## (11-20)-oriented Co<sub>4</sub>NiAl<sub>3</sub> surface (R3m), 6.5 Å slab
DFT-PBEsol results
work function: 4.3 eV

## (001)-oriented scheelite-type praseodymium arsenate surface, 11.5 Å slab
PBEsol+SOC results
largest spin moment on one atom: 1.867 μB
largest orbital moment on one atom, in size: 1.460 μB

## Zr<sub>3</sub>Fe<sub>2</sub>Cu (P4/mmm)
PET-OMat-S (machine-learned potential) results
lowest optical phonon at the zone centre (negative if imaginary): 58.82 cm⁻¹

## SrInP (P3m1), neutral Sr vacancy, 27 atoms/cell
DD-r2SCANH results
remark: doubtful
net spin moment of the cell: 2 μB

## MgPtPdAu (Pmmm), Cd at the Mg position, 1/8 substitution
HISS results
density of states within about 0.4 eV of the Fermi level: 0.332 states/eV per atom

## inverse spinel nickel ferrite (Imma), Ga at the Ni position, 1/4 substitution
DFT (r2SCAN) results
lattice constant a: 5.962 Å
lattice constant b: 5.919 Å
lattice constant c: 8.357 Å
mean distance from the doped site to its 6 nearest neighbours: 1.987 Å
change in volume per atom: -0.052 %

## SrNiF<sub>4</sub>, thin film exposing the (010) face, approximately 7 Å thick, indexed in the unit cell of the ordered structure
DFT (r2SCAN) results
remark: not the ground state
electron affinity: 3.7 eV

## ordered Sn<sub>0.75</sub>Ge<sub>0.25</sub>S<sub>0.25</sub>Se<sub>1.75</sub> (Cm), two-dimensional crystal, number of layers: 1
DFT (r2SCAN) results
calculated band gap: 0.8 eV

## (11-20)-oriented ordered In<sub>0.25</sub>Al<sub>0.75</sub>P<sub>0.5</sub>Sb<sub>0.5</sub> surface (P3m1), 6.3 Å slab
hybrid DFT (HSE06) results
calculated band gap: 1.3 eV

## La<sub>2</sub>Pt<sub>3</sub>HfGe<sub>4</sub> (P-4m2), Al at the Pt position (4-fold site), x_Al = 16.7%
DFT (r2SCAN) results
lattice constant a: 4.352 Å
lattice constant c: 10.81 Å
mean distance from the doped site to its 4 nearest neighbours: 2.717 Å
change in volume per atom: 1.118 %

## lead cobalt tungstate (C2/m), Ga at the Co position, 1/4 substitution
hybrid DFT (HSE06) results
remark: not the ground state
calculated widest gap near the Fermi level: 2.548 eV
calculated gap between filled and empty levels: 0.000 eV
net spin moment of the cell: 8 μB
largest spin moment on one atom: 2.707 μB

## AuCu2SiS4 (I-42m)
hybrid DFT (HSE06) results
remark: doubtful: the average over energy may be far from the value at the Fermi level itself, and can even change the other way
density of states within about 0.4 eV of the Fermi level: 0.390 states/eV per atom

## Rb<sub>4</sub>Zn<sub>2</sub>PbSn (Amm2), neutral antisite Sn on the Pb sublattice, 32-atom simulation cell, with respect to the elemental phases
SOGGA results
remark: doubtful: it includes the strain energy of another functional's geometry
defect formation energy: -0.3 eV

## NbIr (P4/mmm), As at the Ir position, 1/16 substitution
HISS results
density of states within about 0.4 eV of the Fermi level: 0.534 states/eV per atom

## LaAgPb (P63mc), (11-20) surface, 4.9 Å film
hybrid DFT (HSE06) results
electron affinity: 3.5 eV

## ZrRuAu<sub>2</sub> (P4/mmm), neutral Ru vacancy, 32 atoms/cell
DFT-PBEsol results
remark: doubtful
density of states within about 0.4 eV of the Fermi level: 0.454 states/eV per atom

## MgPtNiAl (F-43m), (110) surface, 8.5 Å film
DFT-PBEsol results
calculated band gap: 0.0 eV

## (11-20)-oriented Y<sub>2</sub>SnN surface (R-3m), 7.0 Å slab
DFT-PBEsol results
density of states within about 0.2 eV of the Fermi level: 0.584 states/eV per atom

## HfPt<sub>4</sub>In (P2<sub>1</sub>/m), neutral antisite In on the Hf sublattice, 24-atom simulation cell, with respect to the elemental phases
vdW-DF-cx results
remark: doubtful: it includes the strain energy of another functional's geometry
defect formation energy: 2.8 eV

## YCu<sub>4</sub>Ga<sub>8</sub> (C2/m), neutral antisite Ga on the Cu sublattice, 26 atoms/cell
DFT (r2SCAN) results
density of states within about 0.4 eV of the Fermi level: 0.279 states/eV per atom

## (100)-oriented B-type lutetia surface, 4.5 Å slab
hybrid DFT (HSE06) results
ionization energy: 6.1 eV

## Hf<sub>5</sub>Co<sub>2</sub>Au (I4/mcm)
r2SCAN+SOC results
density of states within about 0.4 eV of the Fermi level: 0.858 states/eV per atom

## germanium disulfide (P4<sub>2</sub>/nmc), C at the S position, 1/16 substitution
HSE06+D3(BJ) results
remark: doubtful: it includes the strain energy of another functional's geometry
substitution energy: 5.0 eV

## MnAs<sub>2</sub>F<sub>12</sub>, neutral F vacancy (site 5 of 6) in a sheet, 45 atoms/cell
DFT-PBEsol results
remark: doubtful
electron affinity: 7.3 eV